rhombohedral Pd3Te4 (R-3m, no. 166) was studied in PET-OMAD-S (machine-learned potential), where its shear modulus (VRH average) equals 15.04 GPa, its isotropic Young's modulus in the Voigt–Reuss–Hill (VRH) scheme equals 42.00 GPa, its elastic stiffness c11 equals 112.1 GPa, its elastic stiffness c12 equals 73.76 GPa, its elastic stiffness c13 equals 49.13 GPa and its elastic stiffness c33 equals 71.76 GPa. The H_O defect (4-fold site) in tetragonal Ba2UCuO6 (I4/m, no. 87) (1 of 18 replaced) was studied in GGA-PBEsol, where its unit-cell edge length a equals 5.721 Å, its c-axis length equals 8.941 Å, its doped-site bond distance d_avg, averaged over the 2 nearest neighbours equals 2.000 Å and its change in cell volume per atom equals 0.590 %.